First-principles data

When orthorhombic GeSi2N4 (Imma) (biaxially strained by -1.6% in the (001) plane) is calculated with GFN1-xTB (tight binding), the directional harmonic mean hole mass ⟨1/m_h*⟩⁻¹ is 1.393 m0, the energy relative to the unstrained structure is 6.784 meV/atom and the mean in-plane stress σ_∥ (positive = tensile) is -7.441 GPa.

We ran LDA on protoenstatite (MgSiO3) (biaxially strained by +1.2% in the (001) plane) (remark: doubtful) and found that its directional harmonic mean hole mass ⟨1/m_h*⟩⁻¹ is 2.485 m0.

We ran GGA-PBEsol on MgZn2Te3 (P3m1) and found that its directional harmonic mean hole mass ⟨1/m_h*⟩⁻¹ is 0.263 m0.

We ran GGA-PBE on tetragonal SnSi2Ge3 (I-4m2) (remark: doubtful: the gap is so narrow that the bands may be inverted) and found that its directional harmonic mean hole mass ⟨1/m_h*⟩⁻¹ is 0.057 m0.

When orthorhombic strontium cadmium tungsten oxide Sr2CdWO6 (Imm2) is calculated with LAK (remark: doubtful), the directional harmonic mean hole mass ⟨1/m_h*⟩⁻¹ is 0.672 m0.

When trigonal magnesium zinc oxide MgZnO2 (P3m1) (biaxially strained by +0.8% in the (0001) plane) is calculated with GGA-PBE, the directional harmonic mean hole mass ⟨1/m_h*⟩⁻¹ is 0.899 m0, the energy relative to the unstrained structure is 0.985 meV/atom and the mean in-plane stress σ_∥ (positive = tensile) is 1.552 GPa.

When rhombohedral lanthanum lutetium aluminum oxide LaLuAl2O6 (R32) (biaxially strained by +1.2% in the (0001) plane) is calculated with GGA-PBE, the directional harmonic mean hole mass ⟨1/m_h*⟩⁻¹ is 0.933 m0, the energy relative to the unstrained structure is 3.962 meV/atom and the mean in-plane stress σ_∥ (positive = tensile) is 5.186 GPa.

We ran r²SCAN on monoclinic tin tungsten oxide SnWO5 (Pm) (biaxially strained by -1.6% in the (001) plane) (remark: doubtful) and found that its directional harmonic mean hole mass ⟨1/m_h*⟩⁻¹ is 2.070 m0.

We ran r²SCAN on orthorhombic BaSrHfPbO6 (Pmm2) (remark: doubtful) and found that its directional harmonic mean hole mass ⟨1/m_h*⟩⁻¹ is 1.248 m0.

We ran GGA-PBEsol on La2ScAlO6 (P4/mmm) (at 4.5 GPa) and found that its directional harmonic mean hole mass ⟨1/m_h*⟩⁻¹ is 0.743 m0.

We ran GGA-PBEsol on orthorhombic HfSi2O6 (C222) (remark: doubtful) and found that its directional harmonic mean hole mass ⟨1/m_h*⟩⁻¹ is 2.193 m0.

When Al4Te2SeS (Pm) (+1% biaxial strain in the (100) plane) is calculated with LDA, the directional harmonic mean hole mass ⟨1/m_h*⟩⁻¹ is 1.657 m0.

We ran vdW-DF-C09 on monoclinic magnesium cadmium sulfide MgCd3S4 (Pm) and found that its directional harmonic mean hole mass ⟨1/m_h*⟩⁻¹ is 0.445 m0.

We ran r²SCAN on scheelite-type PbWO4 (I41/a) (at 6 GPa) and found that its directional harmonic mean hole mass ⟨1/m_h*⟩⁻¹ is 1.279 m0.

We ran GGA-PBE on rhombohedral indium aluminum oxide In3AlO6 (R3) (biaxially strained by -0.8% in the (0001) plane) (remark: doubtful) and found that its directional harmonic mean hole mass ⟨1/m_h*⟩⁻¹ is 1.642 m0.

We ran GGA-PBE on hexagonal HfSiC2 (P6_3mc) and found that its directional harmonic mean hole mass ⟨1/m_h*⟩⁻¹ is 1.329 m0.

When trigonal barium strontium titanium oxide Ba2SrTi3O9 (P-3m1) ([11-20] axis strained uniaxially by -3%) is calculated with GGA-PBE (remark: doubtful), the directional harmonic mean hole mass ⟨1/m_h*⟩⁻¹ is 1.160 m0.

We ran GGA-PBEsol on rhombohedral lithium vanadium sulfide LiVS3 (R3c) and found that its directional harmonic mean hole mass ⟨1/m_h*⟩⁻¹ is 0.654 m0.

When monoclinic potassium scandium hafnium oxide KScHf2O6 (C2/m) is calculated with GGA-PBE (remark: doubtful), the directional harmonic mean hole mass ⟨1/m_h*⟩⁻¹ is 2.697 m0.

We ran GLLB-SC on rhombohedral GePtF6 (R-3m) (remark: doubtful) and found that its directional harmonic mean hole mass ⟨1/m_h*⟩⁻¹ is 4.833 m0.

We ran r²SCAN on hexagonal AlBN2 (P-6m2) (4 GPa) and found that its directional harmonic mean hole mass ⟨1/m_h*⟩⁻¹ is 1.805 m0.

When bronze-phase TiO2 (biaxially strained by +3% in the (001) plane, cell otherwise fixed) is calculated with LDA, the directional harmonic mean hole mass ⟨1/m_h*⟩⁻¹ is 4.162 m0, the energy relative to the unstrained structure is 29.00 meV/atom and the mean in-plane stress σ_∥ (positive = tensile) is 12.52 GPa. As measured, unstrained TiO2 (anatase, I41/amd) has a hole mass of 0.8 m_e.

We ran LDA on rhombohedral Mg2Ge2N3Cl3 (R3) (biaxially strained by +1.2% in the (10-10) plane) (remark: doubtful) and found that its directional harmonic mean hole mass ⟨1/m_h*⟩⁻¹ is 0.867 m0.

When orthorhombic magnesium zinc oxide Mg2Zn3O5 (Imm2) is calculated with GGA-PBEsol, the directional harmonic mean hole mass ⟨1/m_h*⟩⁻¹ is 1.208 m0.

We ran LDA on InGa3O6 (Cm) (-2% biaxial strain in the (010) plane) (remark: doubtful) and found that its directional harmonic mean hole mass ⟨1/m_h*⟩⁻¹ is 1.322 m0.

When orthorhombic potassium lanthanum hafnium oxide KLaHf2O6 (Amm2) (relaxed from orthorhombic Amm2) is calculated with PW91, the directional harmonic mean hole mass ⟨1/m_h*⟩⁻¹ is 1.401 m0.

We ran GGA-PBEsol on rhombohedral scandium bismuth iron oxide ScBi2FeO6 (R3) (biaxially strained by +2% in the (0001) plane, cell otherwise fixed) (remark: not the ground state; doubtful) and found that its directional harmonic mean hole mass ⟨1/m_h*⟩⁻¹ is 2.963 m0.

We ran LDA on ZnSnGe2O4 (I4mm) and found that its directional harmonic mean hole mass ⟨1/m_h*⟩⁻¹ is 0.838 m0, its shear modulus (VRH average) is 28.30 GPa, its Hill Young's modulus E_H is 75.57 GPa, its elastic stiffness c11 is 121.7 GPa and its elastic stiffness c12 is 117.9 GPa.

We ran r²SCAN+D4 on rhombohedral Bi3InS3Se3 (R3m) and found that its directional harmonic mean hole mass ⟨1/m_h*⟩⁻¹ is 0.499 m0.

When tetragonal strontium tin zirconium oxide Sr2SnZrO6 (P4/mmm) is calculated with GGA-PBE (remark: doubtful), the directional harmonic mean hole mass ⟨1/m_h*⟩⁻¹ is 1.374 m0.

We ran RPBE on trigonal indium gallium nitride InGa3N4 (P3m1) and found that its directional harmonic mean hole mass ⟨1/m_h*⟩⁻¹ is 0.386 m0.

We ran GGA-PBEsol on InGa3Se3S (P3m1) and found that its directional harmonic mean hole mass ⟨1/m_h*⟩⁻¹ is 0.211 m0.